Simulation summary

HfGe (Fm-3m), (001) surface, 10.7 Å film
functional: DFT-r2SCAN
mean distance to the nearest neighbour: 2.662 Å
distance between the film's outermost nuclei: 8.511 Å
shortest distance between two atoms: 2.619 Å

MnAl (Pm-3m), Ag substituting for Al, 1 in 16
functional: DFT-PBEsol
substitution energy: 1.9 eV

Sn$_{3}$Si$_{6}$C (Imm2, No. 44)
functional: DFT-PBEsol
formation energy: 0.4 eV per atom

AlLiO$_{2}$ (I4$_{1}$/amd, No. 141)
functional: DFT-HSE06
calculated smallest direct gap: 8.354 eV